{"compound": "SrLaY2Co", "space_group": "P4/mmm", "method": "r2SCAN", "elastic constant (C11) [GPa]": 72.0, "elastic constant (C12) [GPa]": 17.0, "elastic constant (C13) [GPa]": 21.0, "elastic constant (C33) [GPa]": 59.5, "elastic constant (C44) [GPa]": 23.7, "elastic constant (C66) [GPa]": 19.5}